HSE06 gives a Pb dopant on a Sr site (Pb_Sr) in cubic perovskite SrTiO3 (remark: a further charge may be stable) an only stable charge state of 0.00 e.

r2SCAN+rVV10 with HSE06 band edges predicts that a Se dopant on a S site (Se_S) in 2H-WS2 has an only stable charge state of 0.00 e.

DD-RSH-CAM predicts that Ge on Sn's site in α-SnO in P4/nmm (remark: this method missed its lab check) has an only stable charge state of 0.00 e.

r2SCAN+rVV10 with HSE06 band edges gives Bi on P's site in zinc-blende InP in F-43m (remark: a further charge may be stable) an only stable charge state of 0.00 e.

r2SCAN with HSE06 band edges gives an Y dopant on a Hf site (Y_Hf) in tetragonal HfO2 (remark: a further charge may be stable; this method missed its lab check) an only stable charge state of -1 e.

DD-RSH-CAM predicts that a Te dopant on a S site (Te_S) in 3R-MoS2 (on the 3a site with 3 Mo neighbours at a mean 2.40 Å) has an only stable charge state of 0.00 e.

DD-RSH-CAM gives an Al dopant on a Sb site (Al_Sb) in rhombohedral Sb2Te3 in R-3m, no. 166 (remark: a further charge may be stable; this method missed its lab check) an only stable charge state of 0.00 e.

r2SCAN with HSE06 band edges predicts that a B dopant on a Ga site (B_Ga) in zinc-blende GaAs in F-43m, no. 216 has an only stable charge state of 0.00 e.